SevenNet-l3i5 (machine-learned potential) predicts that TiSi2O6 in C222 (P2 order with 33% unlike pairs) has an E_rel (reference: C222 ordering, 67% unlike pairs) of 12.45 meV per atom.